First-principles data

formula	case	method	remark	result
hydroxyl-terminated beta-Ga2O3 (010) surface carrying 5.8 OH/nm² at terminal sites and 5.8 OH/nm² at bridging sites	surface O atom (bonded to 2 Ga, and to Ga of the adsorbate; 1.8 Å below the adsorbate-free surface's top heavy atom) beside the adsorbed product of the step O-GaMe2* + O3 → O-GaMe(OOOMe)* (earlier: GaMe3 binds at O-H and loses Me as CH4), areal coverage of 0.73 per square nanometer	PBEsol ΔSCF on r2SCAN+rVV10 geometries	its lab check passed, but had no case like this; the product may have lower forms	core-level O 1s binding energy (from the vacuum level of the adsorbate-free surface, calibrated to one measured line) 536.21 eV; core-level O 1s binding-energy shift (relative to the substrate's own line) 0.44 eV
HfO2(001) (monoclinic, hydroxylated, bridging OH at 7.6 nm⁻²)	surface O atom (bonded to H and 2 Hf; donating an H bond to F; 0.2 Å below the adsorbate-free surface's top heavy atom) beside reacted F2 (split into 2 × F (on Hf)), areal coverage of 0.95 per square nanometer	r2SCAN ΔSCF on r2SCAN+rVV10 geometries	its lab check passed, but had no case like this; other products may be lower	core-level O 1s binding energy (from the vacuum level of the adsorbate-free surface, calibrated to one measured line) 536.72 eV; core-level O 1s binding-energy shift (relative to the substrate's own line) 1.42 eV; initial-state part of the O 1s shift (relative to the substrate's own line) 0.46 eV; final-state (screening) part of the O 1s shift (relative to the substrate's own line) 0.96 eV
(101) face of alpha-cristobalite SiO2 carrying 4.9 hydroxyls per square nanometre as single silanols	O atom (in H3O2Si; bonded to H and O; accepting an H bond from O, donating an H bond to O) of the adsorbed product of the step O-SiH3* + H2O2 → O-SiH2(OOH)* + H2 (earlier: SiH3(NiPr2) binds at O-H and loses NiPr2 as HNiPr2), areal coverage of 0.61 per square nanometer	HSE06 ΔSCF on r2SCAN+rVV10 geometries	its lab check passed, but had no case like this; the product may have lower forms; less sure, as electrons probably drifted into a level that the hole pulls down	core-level O 1s binding energy (from the vacuum level of the adsorbate-free surface, calibrated to one measured line) 539.60 eV; core-level O 1s binding-energy shift (relative to the substrate's own line) 1.65 eV
clean (-111) face of ZrO2 in the monoclinic phase	surface O atom (bonded to 2 Zr, and to Mg of the adsorbate; level with the adsorbate-free surface's top heavy atom) beside intact adsorbed MgCp2, areal coverage of 0.75 per square nanometer	r2SCAN ΔSCF on r2SCAN+rVV10 geometries	its lab check passed, but had no case like this; partly dissociated, with a bond stretched by over 18%	core-level O 1s binding energy (from the vacuum level of the adsorbate-free surface, calibrated to one measured line) 534.68 eV; core-level O 1s binding-energy shift (relative to the substrate's own line) -0.47 eV; initial-state part of the O 1s shift (relative to the substrate's own line) -0.71 eV; final-state (screening) part of the O 1s shift (relative to the substrate's own line) 0.24 eV
am-Al2O3 with a surface OH concentration of 7.2 per nm²	surface O atom (bonded to 3 Al, and to Ti of the adsorbate; 1.8 Å below the adsorbate-free surface's top heavy atom) beside intact adsorbed Ti(OiPr)4, areal coverage of 0.45 per square nanometer	PBEsol ΔSCF on r2SCAN+rVV10 geometries	its lab check passed, but had no case like this; one small patch, and a learned potential made the glass; the surface is metastable, as it has a lower form; a bond of the surface opens	core-level O 1s binding energy (from the vacuum level of the adsorbate-free surface, calibrated to one measured line) 536.33 eV; core-level O 1s binding-energy shift (relative to the substrate's own line) 0.29 eV
fluorinated wurtzite ZnO(10-10), with 11.9 F per nm²	O atom (bonded to C, and to Zn of the surface; accepting an H bond from O) of intact adsorbed hexafluoroacetylacetone (enol), coverage 0.75 per nm²	r2SCAN ΔSCF on r2SCAN+rVV10 geometries	its lab check passed, but had no case like this; the surface is metastable, as it has a lower form; at best metastable, as a reacted form is lower; a bond of the surface opens; less sure, as electrons probably drifted into a level that the hole pulls down	core-level O 1s binding energy (from the vacuum level of the adsorbate-free surface, calibrated to one measured line) 539.41 eV; core-level O 1s binding-energy shift (relative to the substrate's own line) 2.24 eV; final-state (screening) part of the O 1s shift (relative to the substrate's own line) 1.18 eV
hydroxylated bixbyite In2O3(111), with 3.4 bridging OH per nm²	surface O atom (bonded to 3 In, and to In of the adsorbate; 0.4 Å below the adsorbate-free surface's top heavy atom) beside the adsorbed product of the step O-InMe2* + O3 → O-InMe(CH2-OOOH)* (earlier: InMe3 binds at O-H and loses Me as CH4), coverage 0.56 per nm²	PBEsol ΔSCF on r2SCAN+rVV10 geometries	its lab check passed, but had no case like this; the product may have lower forms	core-level O 1s binding energy (from the vacuum level of the adsorbate-free surface, calibrated to one measured line) 534.43 eV; core-level O 1s binding-energy shift (relative to the substrate's own line) 0.37 eV
bare hexagonal La2O3(0001)	surface O atom (bonded to 3 La, and to Hf of the adsorbate; 0.2 Å above the adsorbate-free surface's top heavy atom) beside intact adsorbed Hf(NMe2)4, coverage 0.83 per nm²	PBEsol ΔSCF on r2SCAN+rVV10 geometries	its lab check passed, but had no case like this; a little less sure, as it converged slowly	core-level O 1s binding energy (from the vacuum level of the adsorbate-free surface, calibrated to one measured line) 533.97 eV
hydroxylated anatase TiO2(001), with 4.7 terminal OH per nm²	surface O atom (bonded to Ti; accepting an H bond from N, accepting an H bond from O; 0.2 Å below the adsorbate-free surface's top heavy atom) beside the adsorbed product of the step (O)2Ti(NMe2)2* + H2O → (O)2Ti(NMe2)(OH)* + HNMe2 (earlier: Ti(NMe2)4 binds at O-H and loses NMe2 as HNMe2, then the grafted group loses NMe2 as HNMe2 to another O-H), coverage 0.78 per nm²	r2SCAN ΔSCF on r2SCAN+rVV10 geometries	its lab check passed, but had no case like this; the real surface's full reconstruction is left out; one NMe2 had taken a further hydrogen beforehand, which the equation doesn't show; the product may have lower forms	core-level O 1s binding energy (from the vacuum level of the adsorbate-free surface, calibrated to one measured line) 535.08 eV; core-level O 1s binding-energy shift (relative to the substrate's own line) -0.57 eV; initial-state part of the O 1s shift (relative to the substrate's own line) -0.89 eV; final-state (screening) part of the O 1s shift (relative to the substrate's own line) 0.32 eV
bare Ta(110)	O atom (bonded to H and C, and to 2 Ta of the surface) of intact adsorbed hexafluoroacetylacetone (enol), coverage 0.81 per nm²	RPBE ΔSCF on r2SCAN+rVV10 geometries	its lab check passed, but had no case like this	core-level O 1s binding energy (from the Fermi level, calibrated to one measured line) 534.16 eV
uncovered (100) face of copper	O atom (bonded to C, and to Cu of the surface) of intact adsorbed acetic acid, areal coverage of 0.99 per square nanometer	PBEsol ΔSCF on r2SCAN+rVV10 geometries	-	core-level O 1s binding energy (from the Fermi level, calibrated to one measured line) 532.30 eV
bare Ge(100), with buckled dimers (p(2×2))	O atom (bonded to C; one of 2 alike) of intact adsorbed CoCp(CO)2, coverage 0.78 per nm²	HSE06 ΔSCF on r2SCAN+rVV10 geometries	its lab check passed, but had no case like this; less sure, as electrons probably drifted into a level that the hole pulls down	core-level O 1s binding energy (from the vacuum level of the adsorbate-free surface, calibrated to one measured line) 538.84 eV